{"compound": "T-phase (P42/nmc) Hf0.5Zr0.5O2 (112) film with 8 layers of metal ions and vacuum on both sides", "system": "indexed on a 3.6 × 3.6 × 5.2 Å cell, Hf and Zr in alternate planes, with 5 H2O taken up on each face per 37 Å² cell", "method": "one-shot HSE06 on r²SCAN+rVV10 orbitals and geometries", "remark": "the same calculation in r2SCAN+rVV10 missed its lab check; it may have no barrier to the lower form; rough, as the bare film leaves this phase; only metastable", "energy change from the bare film (per H2O taken up, negative if favorable) [eV]": -0.896}